Computed values

Calculations on an unsupported 1.23-nm-thick nanosheet with (111) faces, made of cobalt disilicide (Fm-3m) (12 atomic layers thick, terminated on each side by Si 0.77 Å above the next Co plane before relaxation, current in the [10-1] direction at 300 K) with PBEsol on rescaled r2SCAN geometries (remark: not checked against measurements) yield a width-normalised Sharvin conductance GSh/W of 13.5 G₀/nm, an area-specific ballistic conductance G_bal/A of 0.855 ×10¹⁵ S/m², a ballistic conductance per unit area relative to bulk of 1.06 and a conductivity ratio σ/σ_bulk assuming equal, constant relaxation times of 0.824.
With RPBE on rescaled r2SCAN geometries, we obtain for an unsupported 0.72-nm-thick nanosheet with (100) faces, made of nickel monoaluminide (Pm-3m) (conduction along [010] at 300 K, ordered array of 6.1 nitrogen adatoms per nm² on the upper face of 5 atomic layers ending in aluminum on both sides) (remark: not checked against measurements) a width-normalised ballistic conductance for a chemical potential shift of -0.2 eV of 7.73 G₀/nm, a width-normalised ballistic conductance for a chemical potential shift of -0.1 eV of 7.29 G₀/nm, a width-normalised ballistic conductance for a chemical potential shift of +0.1 eV of 7.75 G₀/nm and a width-normalised ballistic conductance for a chemical potential shift of +0.2 eV of 7.34 G₀/nm.